DFT results

r²SCAN predicts that Rh at the Σ3 (112)[1-10] symmetric tilt grain boundary in bcc Mo (one solute atom per 0.73 nm²) (remark: only its sign was checked against measurements) has a change in ideal work of separation per segregant atom, Rice-Wang thermodynamic model, segregant at its most favourable site on either fracture surface (negative if embrittling) of -0.54 eV and a change in work of separation per unit area (solute at its most stable site on either fracture surface) of -0.12 J m⁻².